Calculated properties

La5Ni6In11 (Cmmm), r2SCAN structure, axes c < a < b by LAK → ballistic conductance per unit area across the (001) plane 0.243 ×10¹⁵ S/m², ballistic conductance per unit area across the (100) plane 0.0972 ×10¹⁵ S/m², ballistic conductance per unit area across the (010) plane 0.0939 ×10¹⁵ S/m², ballistic conductance per unit area across the (110) plane 0.0986 ×10¹⁵ S/m², ballistic conductance per unit area across the (101) plane 0.237 ×10¹⁵ S/m², ballistic conductance per unit area across the (011) plane 0.237 ×10¹⁵ S/m²
YPd (Cmcm) by LAK (remark: not checked against measurements) → ballistic conductance per unit area across the (001) plane 0.742 ×10¹⁵ S/m², ballistic conductance per unit area across the (100) plane 0.577 ×10¹⁵ S/m², ballistic conductance per unit area across the (010) plane 0.397 ×10¹⁵ S/m², ballistic conductance per unit area across the (110) plane 0.577 ×10¹⁵ S/m², ballistic conductance per unit area across the (101) plane 0.691 ×10¹⁵ S/m², ballistic conductance per unit area across the (011) plane 0.697 ×10¹⁵ S/m²
Rh2Sb (Pnma), r2SCAN structure, axes b < a < c by LAK → ballistic conductance per unit area across the (001) plane 0.376 ×10¹⁵ S/m², ballistic conductance per unit area across the (100) plane 0.287 ×10¹⁵ S/m², ballistic conductance per unit area across the (010) plane 0.352 ×10¹⁵ S/m², ballistic conductance per unit area across the (110) plane 0.338 ×10¹⁵ S/m², ballistic conductance per unit area across the (101) plane 0.344 ×10¹⁵ S/m², ballistic conductance per unit area across the (011) plane 0.369 ×10¹⁵ S/m²
ZrPdSi (#62), r2SCAN structure, axes b < a < c by LAK (remark: its Fermi surface is small, so slight doping could change this greatly) → ballistic conductance per unit area across the (001) plane 0.0435 ×10¹⁵ S/m², ballistic conductance per unit area across the (100) plane 0.0450 ×10¹⁵ S/m², ballistic conductance per unit area across the (010) plane 0.0571 ×10¹⁵ S/m², ballistic conductance per unit area across the (110) plane 0.0558 ×10¹⁵ S/m², ballistic conductance per unit area across the (101) plane 0.0437 ×10¹⁵ S/m², ballistic conductance per unit area across the (011) plane 0.0543 ×10¹⁵ S/m²
HfNiGa (P-62m), r2SCAN structure by LAK → ballistic conductance per unit area across the (0001) plane 0.579 ×10¹⁵ S/m², ballistic conductance per unit area across the (10-10) plane 0.0588 ×10¹⁵ S/m², ballistic conductance per unit area across the (11-20) plane 0.0585 ×10¹⁵ S/m², ballistic conductance per unit area across the (10-11) plane 0.502 ×10¹⁵ S/m²
SrAg2Si2 (#139), r2SCAN structure by DFT (PBEsol) → ballistic conductance per unit area across the (001) plane 0.544 ×10¹⁵ S/m², ballistic conductance per unit area across the (100) plane 0.452 ×10¹⁵ S/m², ballistic conductance per unit area across the (110) plane 0.451 ×10¹⁵ S/m², ballistic conductance per unit area across the (101) plane 0.468 ×10¹⁵ S/m², ballistic conductance per unit area across the (111) plane 0.456 ×10¹⁵ S/m²
antiperovskite Sc3InC, r2SCAN structure by r2SCAN + spin-orbit coupling (remark: its Fermi surface is small, so slight doping could change this greatly) → ballistic conductance per unit area across the (001) plane 0.0329 ×10¹⁵ S/m², ballistic conductance per unit area across the (110) plane 0.0301 ×10¹⁵ S/m², ballistic conductance per unit area across the (111) plane 0.0309 ×10¹⁵ S/m²
NbGe2 (P6222), r2SCAN structure by HSE06 hybrid DFT → ballistic conductance per unit area across the (0001) plane 0.401 ×10¹⁵ S/m², ballistic conductance per unit area across the (10-10) plane 0.400 ×10¹⁵ S/m², ballistic conductance per unit area across the (11-20) plane 0.413 ×10¹⁵ S/m², ballistic conductance per unit area across the (10-11) plane 0.425 ×10¹⁵ S/m²
La3Ta2N6 (#139), r2SCAN structure by HSE06 hybrid DFT → ballistic conductance per unit area across the (001) plane 0.0150 ×10¹⁵ S/m², ballistic conductance per unit area across the (100) plane 0.227 ×10¹⁵ S/m², ballistic conductance per unit area across the (110) plane 0.243 ×10¹⁵ S/m², ballistic conductance per unit area across the (101) plane 0.223 ×10¹⁵ S/m², ballistic conductance per unit area across the (111) plane 0.241 ×10¹⁵ S/m²
A15 Mo3Ge (Pm-3n), r2SCAN structure by DFT (PBEsol) → ballistic conductance per unit area across the (001) plane 0.808 ×10¹⁵ S/m², ballistic conductance per unit area across the (110) plane 0.775 ×10¹⁵ S/m², ballistic conductance per unit area across the (111) plane 0.776 ×10¹⁵ S/m²
La2BiO2 (I4/mmm), r2SCAN structure by r2SCAN + spin-orbit coupling → ballistic conductance per unit area across the (001) plane 0.0185 ×10¹⁵ S/m², ballistic conductance per unit area across the (100) plane 0.242 ×10¹⁵ S/m², ballistic conductance per unit area across the (110) plane 0.306 ×10¹⁵ S/m², ballistic conductance per unit area across the (101) plane 0.233 ×10¹⁵ S/m², ballistic conductance per unit area across the (111) plane 0.300 ×10¹⁵ S/m²
CsCl-type CaTl (Pm-3m), r2SCAN structure by DFT (PBEsol) → ballistic conductance per unit area across the (001) plane 0.534 ×10¹⁵ S/m², ballistic conductance per unit area across the (110) plane 0.650 ×10¹⁵ S/m², ballistic conductance per unit area across the (111) plane 0.716 ×10¹⁵ S/m²